Computed values

When the neutral point defect V_{Ti} (14-fold site) in Ti4Fe5Al intermetallic [P4/mmm, tetragonal] (40-atom supercell, referenced to the pure elements) is calculated with PBEsol, the energy of formation is 5.02 eV.
We ran HISS+SOC on calcium lanthanum zirconium oxide (CaLa2ZrO6) [R-3, rhombohedral] and found that its calculated band gap is 6.70 eV.
We ran LDA on the neutral point defect V_{O} (2-fold site) in magnesium tin oxide (MgSn2O3) [Pmmn, orthorhombic] (24-atom supercell, referenced to the pure elements) (remark: doubtful: it includes the strain energy of another functional's geometry) and found that its energy of formation is 5.02 eV.
We ran LDA on the (100) surface plane of uranium arsenide (UAs2) [P4/nmm, tetragonal] (thickness t = 9.8 Å) and found that its magnetization M is 0.47 μB per atom.